DFT results

1. orthorhombic Hf0.5Zr0.5O2(100) on amorphous SiO2, Zr atom (bonded to 6 O at 1.97 to 2.25 Å; 2.4 Å from the defect's centre; 1.1 Å into the orthorhombic Hf0.5Zr0.5O2 from the interface) at an O vacancy (charge +2; 0.3 Å into the orthorhombic Hf0.5Zr0.5O2 from the interface) in a stack: r2SCAN ΔSCF on HSE06 geometries (remark: atoms' shifts narrowly missed their lab check; one small model of the interface; the alloy is an ordered stand-in; includes a wider rearrangement of the stack; atoms move off their sites; the defect has rebonded away from its first site) core-level Zr 3d binding-energy shift (relative to the mean line inside the orthorhombic Hf0.5Zr0.5O2 without the defect) 0.51 eV
2. ordered Hf₀.₅Zr₀.₅O₂ (space group #7), H-F pair (Hᵢ–F_O), polar orthorhombic phase, Hf and Zr in alternate (001) planes, charge -2, on the O site with 2 Zr at 2.04 to 2.16 Å and 1 Hf at 2.13 Å, atom: Zr with 1 H at 1.92 Å, 6 O at 2.16 to 2.88 Å and 1 F at 2.24 Å, 1.9 Å from the defect: HSE06 ΔSCF on r2SCAN geometries (remark: such values missed their lab check, which had only other elements) core-level Zr 3d binding-energy shift (relative to the perfect crystal) -2.22 eV